First-principles data

Q: What does DFT (PBE) give for Ga3Sc2AlN6 [P31m] (remark: doubtful: it includes the strain energy of another functional's geometry)?
A: The heat of formation is -0.97 eV atom⁻¹.

Q: What does HSE06@PBE give for a sheet of W4S5Se3 [Cm] (1 layer)?
A: The computed energy gap is 2.36 eV.

Q: What does LAK give for a neutral Nb vacancy in NbSbO5 [Cc] (28-atom cell)?
A: The cell spin magnetic moment is 5 μB and the largest local magnetic moment (spin contribution) is 1.339 μB.

Task: estimate the SCAN result for Sn2Si4C5Ge [Cm].
Answer: electronic DOS in a window of about ±0.4 eV centered on the Fermi energy 0.100 states/eV per atom